Simulation summary

formula	case	theory	remark	charge state with the lowest formation energy at every Fermi level in the Si₀.₅Ge₀.₅ gap [e]
Ge on Si's site near the interface of pseudomorphic Si0.5Ge0.5 on Si(001)	2.0 Å into the Si from interface 1, Si coordination 4	TASK	one site in one model; shallow levels aren't counted	0.00
S added to a regular Si-Si bond near the interface of SiO₂ on Si-strained Si₀.₅Ge₀.₅(001)	z = 1.6 Å into Si₀.₅Ge₀.₅, with z = 0 at interface 1	r2SCAN	one site in one model; shallow levels aren't counted	0.00